{"formula": "delta-HAlO2", "sg": "Pmn2_1, orthorhombic", "xc": "SCAN", "calculated smallest direct gap [eV]": 6.974}